First-principles data

According to DFT-r2SCAN, a neutral Pb interstitial in K2PbCr2O8 (R-3m) (26-atom cell) has a net spin magnetisation per cell of 2 μB and a highest spin moment of any atom of 0.767 μB.

At the r²SCAN+rVV10 level, Zr-site Ti (8-fold site) in zirconium manganese antimonide Zr5MnSb3 (P63/mcm, no. 193) (1 in every 20 substituted) (remark: doubtful) shows a net spin magnetisation per cell of 9.687 μB.

At the DFT (LDA) level, vanadium-site Ge (5-fold site) in lithium vanadium oxide LiV3O8 (P21/m, no. 11) (1 in every 12 substituted) shows a net spin magnetisation per cell of 0.984 μB.

According to r²SCAN+rVV10, Ge-site As in HfGeO4 (I41/a, no. 88) (12.5% As doping) has a net spin magnetisation per cell of 1 μB and a highest spin moment of any atom of 0.186 μB.

According to BLYP+D3, In substituting for Zn in ZnN6 (P1) (1 in 4) has a net spin magnetisation per cell of 1 μB and a highest spin moment of any atom of 0.444 μB.

According to r²SCAN+rVV10, neutral interstitial Mn in MgMnTeO6 (P312, no. 149) (27-atom supercell) (remark: not the ground state) has a net spin magnetisation per cell of 10 μB and a highest spin moment of any atom of 2.562 μB.

At the WC level, Sc-site Cd (site 2 of 2) in ordered ScTa0.5Nb0.5O4 (P2, no. 3) (1 in every 4 substituted) shows a net spin magnetisation per cell of 0.993 μB and a highest spin moment of any atom of 0.088 μB.

According to DFT-r2SCAN, Si-site Fe in thortveitite-type In2Si2O7 (1 in every 8 substituted) has a net spin magnetisation per cell of 4 μB and a highest spin moment of any atom of 3.035 μB.

According to DFT-r2SCAN, N substituting for O in Cs2IrOCl5 (Cmcm) (1 in 4) has a net spin magnetisation per cell of 7 μB and a highest spin moment of any atom of 0.839 μB.

At the DFT (LDA) level, Ba-site Lu in frankdicksonite (BaF2) (1 in every 8 substituted) (remark: doubtful) shows a net spin magnetisation per cell of 0.113 μB and a highest spin moment of any atom of 0.002 μB.

At the r²SCAN+D3(BJ) level, Na-site Ca in sodium lanthanum osmium hydride NaLaOsH6 (F-43m, no. 216) (1 in every 8 substituted) (remark: doubtful) shows a net spin magnetisation per cell of 0.000 μB and a highest spin moment of any atom of 0.000 μB.

According to DFT (LDA), Rh substituting for Mg in Mg2SiO4 (Fd-3m) (1 in 8) (remark: doubtful: the moment doesn't fit the electron count, so bands are partly filled on this k-mesh) has a net spin magnetisation per cell of 0.874 μB and a highest spin moment of any atom of 0.633 μB.

According to BLYP, Ba-site Hf in barium nickel oxide BaNiO3 (P63mc, no. 186) (1 in every 6 substituted) has a net spin magnetisation per cell of 3.999 μB and a highest spin moment of any atom of 0.820 μB.

At the HSE06+D3(BJ) level, In-site Mn (3-fold site) in indium selenide In3Se4 (R-3m, no. 166) (1 in every 12 substituted) shows a net spin magnetisation per cell of 4.92 μB and a highest spin moment of any atom of 4.527 μB.

According to LAK, a neutral Cd vacancy (site 2 of 4) in magnesium cadmium sulfide MgCd2S3 (Cm, no. 8) (36-atom supercell) has a net spin magnetisation per cell of 2 μB and a highest spin moment of any atom of 0.256 μB.

At the DFT-r2SCAN level, In substituting for Mn (8-fold site) in La3Mn2Sb3O14 (R-3m) (1 in 4) (remark: doubtful: the moment doesn't fit the electron count, so bands are partly filled on this k-mesh) shows a net spin magnetisation per cell of 15.56 μB and a highest spin moment of any atom of 4.403 μB.

According to DFT-r2SCAN, Y-site Sr in yttrium lutetium oxide YLuO3 (R-3, no. 148) (1 in every 6 substituted) has a net spin magnetisation per cell of 1 μB and a highest spin moment of any atom of 0.151 μB.

At the r²SCAN+D4 level, the neutral H interstitial in Ba3Se2Po (P-3m1, no. 164) (24-atom supercell) shows a net spin magnetisation per cell of 1 μB.

According to r²SCAN+rVV10, O-site As (2-fold site) in palmierite-type Sr3V2O8 (1 in every 16 substituted) has a net spin magnetisation per cell of 1 μB and a highest spin moment of any atom of 0.354 μB.

At the DFT-r2SCAN level, Nb substituting for Y in M-YTaO4 (C2/c) (1 in 4) shows a net spin magnetisation per cell of 2 μB.

According to DFT-r2SCAN, Ca-site Na in a sheet of CaS2O6 (1 in every 4 substituted) has a net spin magnetisation per cell of 1 μB and a highest spin moment of any atom of 0.040 μB.

At the DFT-PBEsol level, Cl-site I in Eu2H3Cl (P-3m1, no. 164) (1 in every 4 substituted) shows a net spin magnetisation per cell of 56 μB and a highest spin moment of any atom of 6.664 μB.

At the DFT-r2SCAN level, Si substituting for P (next to 4 Al) in In3Al3P2As4 (P3m1) (1 in 6) (remark: doubtful: the moment doesn't fit the electron count, so bands are partly filled on this k-mesh) shows a net spin magnetisation per cell of 0.515 μB and a highest spin moment of any atom of 0.054 μB.

At the BEEF-vdW level, a neutral Ga vacancy (next to 3 P and 1 S) in In2Ga3P3S3 (Pm, no. 6) (33-atom supercell) (remark: doubtful) shows a net spin magnetisation per cell of 0.334 μB and a highest spin moment of any atom of 0.094 μB.

According to DFT-r2SCAN, a neutral As vacancy in ThCdNAs (R-3m, no. 166) (32-atom supercell) (remark: doubtful: the moment doesn't fit the electron count, so bands are partly filled on this k-mesh) has a net spin magnetisation per cell of 0.556 μB and a highest spin moment of any atom of 0.048 μB.

According to DFT (LDA), Si-site Nb (site 2 of 4) in SiO2 (P1, no. 1) (25% Nb doping) has a net spin magnetisation per cell of 1 μB.

According to DFT-PBEsol, a neutral S vacancy (next to 2 La, 1 Na and 3 Sr) in sodium strontium lanthanum sulfide NaSr2LaS4 (P2/m, no. 10) (32-atom supercell) (remark: doubtful) has a net spin magnetisation per cell of 0.444 μB and a highest spin moment of any atom of 0.016 μB.

According to DFT-r2SCAN, Ba-site Rb (site 2 of 2) in barium manganese oxide Ba2MnO3 (C2/c, no. 15) (1 in every 8 substituted) (remark: not the ground state) has a net spin magnetisation per cell of 19 μB and a highest spin moment of any atom of 3.927 μB.

At the mBEEF level, W-site La in wolframite-type MgWO4 (1 in every 8 substituted) shows a net spin magnetisation per cell of 3 μB and a highest spin moment of any atom of 0.697 μB.

According to mBEEF, W-site Ta in hafnium tungsten oxide HfWO5 (Cc, no. 9) (1 in every 4 substituted) has a net spin magnetisation per cell of 1 μB and a highest spin moment of any atom of 0.610 μB.

According to PBE0, a neutral Al vacancy in GaAlS2Se (Cm, no. 8) (30-atom supercell) (remark: doubtful) has a net spin magnetisation per cell of 0.500 μB and a highest spin moment of any atom of 0.139 μB.

According to DFT-r2SCAN, Cd-site Cu (site 2 of 2) in magnesium cadmium mercury sulfide Mg3Cd2HgS6 (Cm, no. 8) (1 in every 6 substituted) has a net spin magnetisation per cell of 1 μB and a highest spin moment of any atom of 0.450 μB.